Simulation summary

* MoFe14Si (molybdenum iron silicide) [Cmmm]: r2SCAN + SOC magnetic anisotropy constant 0.070 MJ/m³, magnetic anisotropy energy 0.0060 meV per magnetic atom, magnetic anisotropy field 0.084 T, magnetic hardness parameter 0.14, bound on the energy product 135 kJ/m³
* La12Co6Sn intermetallic [Im-3]: r2SCAN + SOC magnetic anisotropy constant 0.062 MJ/m³, magnetic anisotropy energy 0.034 meV per magnetic atom
* L21 Co2CrIn: r2SCAN + SOC magnetic anisotropy constant -0.18 MJ/m³, magnetic anisotropy energy -0.020 meV per magnetic atom
* ScMn2SiC [Cmcm]: r2SCAN + SOC magnetic anisotropy constant 0.0045 MJ/m³, magnetic anisotropy energy 0.0009 meV per magnetic atom
* W4FeIr5 intermetallic [P4/mmm]: r2SCAN + SOC magnetic anisotropy constant 0.48 MJ/m³
* MnCl2·2H2O [C2/m]: r2SCAN + SOC magnetic anisotropy constant 0.13 MJ/m³, magnetic anisotropy energy 0.096 meV per magnetic atom
* sodium tetrafluoroferrate (NaFeF4) [P21/c]: r2SCAN + SOC magnetic anisotropy constant 0.0088 MJ/m³, magnetic anisotropy energy 0.0042 meV per magnetic atom
* FeNi2Cu intermetallic [Pmmm]: r2SCAN + SOC magnetic anisotropy constant 0.66 MJ/m³, magnetic anisotropy energy 0.061 meV per magnetic atom, magnetic anisotropy field 1.5 T, magnetic hardness parameter 0.82, bound on the energy product 248 kJ/m³
* NaHf2VF11 [C2/m]: r2SCAN + SOC magnetic anisotropy constant 0.036 MJ/m³, magnetic anisotropy energy 0.049 meV per magnetic atom
* NaGdS2 [R-3m]: r2SCAN + SOC magnetic anisotropy constant 0.019 MJ/m³, magnetic anisotropy energy 0.011 meV per magnetic atom
* Hf2CoAl3 intermetallic [P63/mmc]: r2SCAN + SOC magnetic anisotropy constant -1.03 MJ/m³, magnetic anisotropy energy -0.62 meV per magnetic atom
* VFeZn intermetallic [P3m1]: r2SCAN + SOC magnetic anisotropy constant -0.33 MJ/m³, magnetic anisotropy energy -0.039 meV per magnetic atom
* MnCo5Ge3 (manganese cobalt germanide) [P63/mcm]: r2SCAN + SOC magnetic anisotropy constant 0.74 MJ/m³, magnetic anisotropy energy 0.082 meV per magnetic atom, magnetic anisotropy field 3.2 T, magnetic hardness parameter 1.66, bound on the energy product 67 kJ/m³
* C22H28MnN4O6 [P-1]: r2SCAN + SOC magnetic anisotropy constant 0.0065 MJ/m³, magnetic anisotropy energy 0.021 meV per magnetic atom
* Zr2Fe3Ni4 intermetallic [C2/m]: r2SCAN + SOC magnetic anisotropy constant 0.23 MJ/m³, magnetic anisotropy energy 0.057 meV per magnetic atom, magnetic anisotropy field 0.76 T, magnetic hardness parameter 0.71, bound on the energy product 114 kJ/m³
* Ta2Fe7 intermetallic [Fmmm]: r2SCAN + SOC magnetic anisotropy constant 0.72 MJ/m³, magnetic anisotropy energy 0.075 meV per magnetic atom, magnetic anisotropy field 1.2 T, magnetic hardness parameter 0.63, bound on the energy product 458 kJ/m³
* YMn4Fe8 [I4/mmm]: r2SCAN + SOC magnetic anisotropy constant -0.066 MJ/m³, magnetic anisotropy energy -0.0061 meV per magnetic atom
* Sc2Co3Si (scandium cobalt silicide) [R-3m]: r2SCAN + SOC magnetic anisotropy constant 0.18 MJ/m³, magnetic anisotropy energy 0.031 meV per magnetic atom, magnetic anisotropy field 1.2 T, magnetic hardness parameter 1.26, bound on the energy product 29 kJ/m³
* Ti2CoNiRh2Al2 [P-4m2]: r2SCAN + SOC magnetic anisotropy constant 0.041 MJ/m³, magnetic anisotropy energy 0.027 meV per magnetic atom
* FeNbTe2 [P21/c]: r2SCAN + SOC magnetic anisotropy constant 0.22 MJ/m³, magnetic anisotropy energy 0.13 meV per magnetic atom, magnetic anisotropy field 2.2 T, magnetic hardness parameter 2.14, bound on the energy product 12 kJ/m³
* Cu2MgCr4S8 (copper magnesium chromium sulfide) [R-3m]: r2SCAN + SOC magnetic anisotropy constant -0.052 MJ/m³, magnetic anisotropy energy -0.020 meV per magnetic atom
* La3Co4Ga4 [I-43m]: r2SCAN + SOC magnetic anisotropy constant 0.11 MJ/m³, magnetic anisotropy energy 0.035 meV per magnetic atom
* RbNa2ZrF8 (rubidium sodium zirconium fluoride) [P2/m]: r2SCAN + SOC magnetic anisotropy constant 0.0010 MJ/m³, magnetic anisotropy energy 0.0006 meV per magnetic atom
* CuMnIn4S8 [R3m]: r2SCAN + SOC magnetic anisotropy constant 0.0027 MJ/m³, magnetic anisotropy energy 0.0050 meV per magnetic atom
* Fe5NiRh6 [Cmmm]: r2SCAN + SOC magnetic anisotropy constant 0.18 MJ/m³, magnetic anisotropy energy 0.030 meV per magnetic atom, magnetic anisotropy field 0.26 T, magnetic hardness parameter 0.27, bound on the energy product 306 kJ/m³
* VCoNiRh intermetallic [Pmmm]: r2SCAN + SOC magnetic anisotropy constant 0.0009 MJ/m³, magnetic anisotropy energy 0.0001 meV per magnetic atom
* FeNi15Sb4 (iron nickel antimonide) [P4/mmm]: r2SCAN + SOC magnetic anisotropy constant -0.19 MJ/m³, magnetic anisotropy energy -0.047 meV per magnetic atom
* Mn3Zn7 intermetallic [C2/m]: r2SCAN + SOC magnetic anisotropy constant 0.080 MJ/m³, magnetic anisotropy energy 0.023 meV per magnetic atom, magnetic anisotropy field 0.23 T, magnetic hardness parameter 0.36, bound on the energy product 119 kJ/m³
* Co2Ir [Cmcm]: r2SCAN + SOC magnetic anisotropy constant 1.16 MJ/m³
* Mn5Ir [Amm2]: r2SCAN + SOC magnetic anisotropy constant 2.32 MJ/m³, magnetic anisotropy energy 0.25 meV per magnetic atom
* RaMn2As2 (radium manganese arsenide) [I4/mmm]: r2SCAN + SOC magnetic anisotropy constant 0.37 MJ/m³, magnetic anisotropy energy 0.14 meV per magnetic atom
* FeNi2Ir3 intermetallic [C2/m]: r2SCAN + SOC magnetic anisotropy constant 3.74 MJ/m³, magnetic anisotropy energy 0.60 meV per magnetic atom